Computed values

Within EAM (force field), the (112̄0) surface plane of Co-Ag compound CoAg (R3̄m, rhombohedral) (9.5 Å thick film) is found to have a surface energy per unit area of 1.30 J/m².

Within DFT (r2SCAN), the (010) surface plane of hafnium vanadium oxide HfVO₄ (Cmmm, orthorhombic) (13.2 Å thick film) is found to have a surface energy per unit area of 0.84 J/m².

The (101̄0) surface plane of magnesium cadmium zinc telluride MgCdZnTe₃ (P6₃mc, hexagonal) (3.9 Å thick film) was studied in DFT (PBEsol), where its surface energy per unit area equals 0.25 J/m².

The (110) surface plane of metacinnabar (mercury sulfide) (16.6 Å thick film) was studied in SevenNet-0 (machine-learned potential), where its surface energy per unit area equals 0.13 J/m².

Within DFT (r2SCAN), the (010) surface of HfPtSi (Pnma) (7.8 Å film) is found to have a surface energy per unit area of 2.45 J/m².

Within DFT (PBEsol), the (110) surface plane of tantalum pentoxide (Ta₂O₅) (Cmmm, orthorhombic) (3.7 Å thick film) is found to have a surface energy per unit area of 0.64 J/m².

The (100) surface plane of W-Pt-Pd compound WPtPd (Imm2, orthorhombic) (4.1 Å thick film) was studied in DFT (PBEsol), where its surface energy per unit area equals 2.75 J/m².

Within PET-MAD-S 1.6 (machine-learned potential), delta′-dititanium nitride(100) (I4₁/amd, tetragonal) (8.2 Å thick film) is found to have a surface energy per unit area of 2.13 J/m².

The (112̄0) surface plane of magnesium zinc oxide MgZnO₂ (R3̄m, rhombohedral) (4.6 Å thick film) was studied in PBE+D3(BJ) (remark: doubtful: it includes the strain energy of another functional's geometry), where its surface energy per unit area equals 2.55 J/m².

Measurements on NbC (Fm-3m) find a mean surface energy of 2.35 J/m². The (001) surface of rock-salt NbC (Fm-3m) (6.7 Å film) was studied in DFT (r2SCAN) (remark: doubtful: it includes the strain energy of another functional's geometry), where its surface energy per unit area equals 1.54 J/m².

The (100) surface plane of copper selenide Cu₃Se₂ (P4̄2₁m, tetragonal) (12.8 Å thick film) was studied in DFT (PBEsol) (remark: doubtful: it includes the strain energy of another functional's geometry), where its surface energy per unit area equals 1.10 J/m².

Nb₂BP(112̄0) (P6₃/mmc, hexagonal) (8.4 Å thick film) was studied in DFT (PBEsol) (remark: doubtful: it includes the strain energy of another functional's geometry), where its surface energy per unit area equals 3.09 J/m².

The (110) surface plane of zirconium platinum silicide ZrPtSi (F4̄3m, cubic) (6.4 Å thick film) was studied in PET-OMat-S+D3(BJ) (machine-learned potential), where its surface energy per unit area equals 2.36 J/m².

Within DFT (PBEsol), the (010) surface of NbMo (Cmmm) (11.4 Å film) is found to have a surface energy per unit area of 2.72 J/m².

Within DFT-LDA, the (100) surface plane of calcium beryllium germanide CaBe₂Ge₂ (P4/nmm, tetragonal) (5.9 Å thick film) is found to have a surface energy per unit area of 1.20 J/m².

As measured, GaAs (zinc-blende, F-43m) has a surface energy of 0.86 J/m² ((110) face). Within DFT (PBE), wurtzite gallium arsenide(101̄0) (P6₃mc, hexagonal) (13.9 Å thick film) (remark: doubtful: it includes the strain energy of another functional's geometry) is found to have a surface energy per unit area of 0.48 J/m².